Simulation summary

Q: What does DFT (r2SCAN) give for Fe₅B₂Bi (space group I4/mcm)?
A: The magnetic moment is 0.00 μB per atom.